Computed values

Task: estimate the r2SCAN+U shifted to the HSE06 gap result for ZnFeSiO4 (Cmcm).
Answer: na(589 nm) 1.83, RI at 589 nm (along b) 1.89 and refractive index nc at 589 nm 1.87

Task: estimate the r2SCAN+rVV10 shifted to the HSE06 gap result for NaPbBr2Cl (Cmcm).
Answer: na(589 nm) 2.15, RI at 589 nm (along b) 2.07 and refractive index nc at 589 nm 2.20

Task: estimate the r2SCAN+U shifted to the HSE06 gap result for NiCr3(PO4)4 (Pm).
Answer: refractive index nc at 589 nm 1.53, RI at 589 nm (along b) 1.61 and na(589 nm) 1.91

Task: estimate the r2SCAN+rVV10 shifted to the HSE06 gap result for CsScSiS4 (P2_1/m).
Answer: refractive index at 589 nm at 34° to the c axis 2.25, RI at 589 nm (along b) 2.29 and refractive index n at 14° from [100] (λ = 589 nm) 2.37

Task: estimate the r2SCAN shifted to the HSE06 gap result for Cs3NaPu2O9 (P-3m1).
Answer: real part of the refractive index at 589 nm with the electric field perpendicular to c 2.38 and refractive index nc at 589 nm 2.37

Task: estimate the r2SCAN shifted to the HSE06 gap result for Nd2NCl3 (Pbcn).
Answer: na(589 nm) 2.06, RI at 589 nm (along b) 2.05 and refractive index nc at 589 nm 2.12

Task: estimate the r2SCAN shifted to the HSE06 gap result for CaTeO3 (Pnma).
Answer: na(589 nm) 1.91, RI at 589 nm (along b) 2.05 and refractive index nc at 589 nm 2.06

Q: What does r2SCAN+rVV10 shifted to the HSE06 gap give for C28H26N2O4Ti (C2)?
A: The RI at 589 nm (along b) is 1.80, the refractive index at 589 nm at 30° to the c axis is 1.84 and the refractive index n at 21° from [100] (λ = 589 nm) is 1.96.

Q: What does r2SCAN+rVV10 shifted to the HSE06 gap give for C12H18AgN5O3S (Pmn2_1)?
A: The na(589 nm) is 1.77, the RI at 589 nm (along b) is 1.83 and the refractive index nc at 589 nm is 1.68.

Q: What does r2SCAN+rVV10 shifted to the HSE06 gap give for C3H14FGe2InN2O7 (P-1)?
A: The index of refraction at 32° to the b-axis for a wavelength of 589 nm is 1.62, the refractive index at 589 nm at 25° to the c axis is 1.63 and the refractive index n at 31° from [100] (λ = 589 nm) is 1.64.

Task: estimate the r2SCAN shifted to the HSE06 gap result for KGdTa2O7 (P4/mmm).
Answer: real part of the refractive index at 589 nm with the electric field perpendicular to c 1.97 and refractive index nc at 589 nm 2.01

Task: estimate the r2SCAN+rVV10 shifted to the HSE06 gap result for RaThSb2 (R-3m).
Answer: real part of the refractive index at 589 nm with the electric field perpendicular to c 3.46 and refractive index nc at 589 nm 3.14

Q: What does r2SCAN shifted to the HSE06 gap give for Ag2NbV2S6 (P-1)?
A: The refractive index n at 49° from [100] (λ = 589 nm) is 1.54, the index of refraction at 20° to the b-axis for a wavelength of 589 nm is 2.34 and the refractive index at 589 nm at 5° to the c axis is 2.79.

Q: What does r2SCAN shifted to the HSE06 gap give for PbRhIO6 (P312)?
A: The real part of the refractive index at 589 nm with the electric field perpendicular to c is 2.46 and the refractive index nc at 589 nm is 2.25.

Q: What does r2SCAN+rVV10 shifted to the HSE06 gap give for CsLaCdS3 (Cmcm)?
A: The na(589 nm) is 2.29, the RI at 589 nm (along b) is 2.18 and the refractive index nc at 589 nm is 2.29.

Q: What does r2SCAN+U+rVV10 shifted to the HSE06 gap give for IrVI6 (P-31m)?
A: The real part of the refractive index at 589 nm with the electric field perpendicular to c is 2.68 and the refractive index nc at 589 nm is 2.53.

Task: estimate the r2SCAN shifted to the HSE06 gap result for RbPuV2O8 (C2/m).
Answer: refractive index n at 42° from [100] (λ = 589 nm) 2.01, RI at 589 nm (along b) 2.02 and refractive index at 589 nm at 38° to the c axis 2.03

Task: estimate the r2SCAN shifted to the HSE06 gap result for K4Rh3IrS8 (R-3m).
Answer: real part of the refractive index at 589 nm with the electric field perpendicular to c 3.51 and refractive index nc at 589 nm 2.73

Q: What does r2SCAN+rVV10 shifted to the HSE06 gap give for NdUH2Br4 (P-6m2)?
A: The real part of the refractive index at 589 nm with the electric field perpendicular to c is 2.30 and the refractive index nc at 589 nm is 2.08.

Task: estimate the r2SCAN+U shifted to the HSE06 gap result for CoRuO4 (P2_1/c).
Answer: refractive index at 589 nm at 8° to the c axis 4.26, RI at 589 nm (along b) 4.52 and refractive index nearly perpendicular to (100) at a wavelength of 589 nm 4.78

Task: estimate the r2SCAN shifted to the HSE06 gap result for RbTl(SeO4)2 (R-3).
Answer: real part of the refractive index at 589 nm with the electric field perpendicular to c 1.80 and refractive index nc at 589 nm 1.83

Task: estimate the r2SCAN shifted to the HSE06 gap result for ordered Ga0.2Al0.8P (Imm2).
Answer: na(589 nm) 2.95, RI at 589 nm (along b) 2.94 and refractive index nc at 589 nm 2.94

Q: What does r2SCAN shifted to the HSE06 gap give for BaCo2S3 (Cmcm)?
A: The na(589 nm) is 2.95, the RI at 589 nm (along b) is 2.58 and the refractive index nc at 589 nm is 3.16.

Task: estimate the r2SCAN shifted to the HSE06 gap result for Sr2ThZrN4 (P2/m).
Answer: refractive index at 589 nm at 17° to the c axis 2.84, refractive index n at 36° from [100] (λ = 589 nm) 2.92 and RI at 589 nm (along b) 3.13

Q: What does r2SCAN shifted to the HSE06 gap give for KNaSmTaO5 (P4/nmm)?
A: The real part of the refractive index at 589 nm with the electric field perpendicular to c is 1.86 and the refractive index nc at 589 nm is 1.85.

Task: estimate the r2SCAN shifted to the HSE06 gap result for LaBi2IO8 (Cmmm).
Answer: na(589 nm) 2.24, RI at 589 nm (along b) 2.29 and refractive index nc at 589 nm 2.41

Task: estimate the r2SCAN+U shifted to the HSE06 gap result for TlZnVF6 (Imma).
Answer: na(589 nm) 1.61, RI at 589 nm (along b) 1.59 and refractive index nc at 589 nm 1.61

Task: estimate the r2SCAN+rVV10 shifted to the HSE06 gap result for Ba2CdPuS5 (Cmc21).
Answer: na(589 nm) 2.80, RI at 589 nm (along b) 2.61 and refractive index nc at 589 nm 2.47

Q: What does r2SCAN+rVV10 shifted to the HSE06 gap give for K3Y3TiS8 (R-3m)?
A: The real part of the refractive index at 589 nm with the electric field perpendicular to c is 2.63 and the refractive index nc at 589 nm is 2.30.

Task: estimate the r2SCAN shifted to the HSE06 gap result for BiAsO3 (P2_1/c).
Answer: RI at 589 nm (along b) 2.27, refractive index at 589 nm at 23° to the c axis 2.30 and refractive index n at 56° from [100] (λ = 589 nm) 2.33

Q: What does r2SCAN+rVV10 shifted to the HSE06 gap give for Tl2Mg(CO3)2 (R-3)?
A: The real part of the refractive index at 589 nm with the electric field perpendicular to c is 2.07 and the refractive index nc at 589 nm is 1.86.

Task: estimate the r2SCAN shifted to the HSE06 gap result for Pu2P3N7 (P21212).
Answer: na(589 nm) 2.34, RI at 589 nm (along b) 2.47 and refractive index nc at 589 nm 2.39